Calculated properties

formula, space group, case, method, result
HfTe, P4/nmm, -, r²SCAN+D3, shear modulus of elasticity 38 GPa; modulus of elasticity in tension 93 GPa
NiB, I41/amd, "(110) surface, no spin", DFT (r2SCAN), workfunction 5.35 eV
lead metastannate, R-3, -, DFT (r2SCAN), B0 33 GPa
In2 N1 Ti2, P-3m1, -, DFT (r2SCAN), volumetric mass density 6.89 g/cm3; decomposition energy (negative if stable) 123 meV atom⁻¹; cohesion energy 4.64 eV/atom; density of states at the Fermi energy 0.84 per eV per atom
As8 Bi23 Mo1 Te24, P1, (001) surface plane, r²SCAN+rVV10, surface energy 0.33 J/m2
Li4Pt21Cu14, C2/m, (001) surface, DFT (r2SCAN), workfunction 5.67 eV
C2 Y2 Zr1, P-3m1, -, DFT (r2SCAN), volumetric mass density 5.20 g/cm3; cohesion energy 6.45 eV/atom; density of states at the Fermi energy 0.257 per eV per atom
Al1 As2 Ga1 Se4 Zn4, C2, -, DFT (r2SCAN), formation energy per atom -0.72 eV/atom
KMg2BiTe, Pnma, -, HSE06+D3, "theoretical smallest direct band-gap energy Eg,dir 1.24 eV; theoretical SOC-corrected band gap 0.98 eV; volumetric mass density 4.47 g/cm3; decomposition energy (negative if stable) 71 meV atom⁻¹"
Y3ScO6, R-3, -, DFT (r2SCAN), net magnetic moment μ 0.00 μB/atom
CaGd2Al4SiO12, I41/acd, -, DFT (r2SCAN), average volume per atom 10.9 Å3/atom
chalcopyrite magnesium germanium phosphide, -, (102) surface plane, r²SCAN+rVV10, surface energy 0.95 J/m2